First-principles data

Tl₂₄CaHg₇Br₄₀ [I4̄m2], (100) face
functional: DFT (r2SCAN)
remark: perhaps lowered by a distortion
specific surface energy: 0.1 J m-2

Ba₂MgAsP [Cmc2₁], (130) face
functional: DFT (r2SCAN)
specific surface energy: 0.6 J m-2

SrGeTeO₆ [P312], (21̄1̄2) face
functional: r2SCAN+rVV10
specific surface energy: 1.2 J m-2

CaMgPb [Pnma], (210) surface
functional: DFT (r2SCAN)
specific surface energy: 0.7 J m-2

TbCoC₂ [Amm2], (211) face, no spin
functional: DFT (r2SCAN)
specific surface energy: 1.9 J m-2

LaAl₂Si₂ [P3̄m1], (101̄1) face
functional: DFT (r2SCAN)
specific surface energy: 0.8 J m-2

La₂CuS₄ [P2₁/c], (110) face
functional: DFT (r2SCAN)
remark: may be polar
specific surface energy: 0.7 J m-2

Ba₂Fe₂OS₂F₂ [I4/mmm], (105) face
functional: DFT (r2SCAN)
specific surface energy: 0.6 J m-2

Sc₆Ru₇Al₁₆ [Fm3̄m], (100) face
functional: DFT (PBEsol)
specific surface energy: 2.0 J m-2

B2 LaTl, (321) face
functional: DFT (r2SCAN)
specific surface energy: 0.8 J m-2

LiMgPt₂Al₂ [P3̄m1], (0001) face
functional: DFT (r2SCAN)
specific surface energy: 1.2 J m-2

MoRh₁₆Pt₇ [Cm], (111̄) face
functional: DFT (r2SCAN)
specific surface energy: 2.5 J m-2

Cd₂SiS₄ [I4̄], (123) face
functional: DFT (r2SCAN)
specific surface energy: 0.6 J m-2

VSe₂I₂ [C2/m], (221̄) face
functional: r2SCAN+D4
specific surface energy: 0.2 J m-2

Lu2MgS4 [Fd-3m], (100) surface
functional: r2SCAN+rVV10
specific surface energy: 0.8 J m-2

Fe₇Ir [Im3̄m], (100) face
functional: DFT (r2SCAN)
specific surface energy: 2.6 J m-2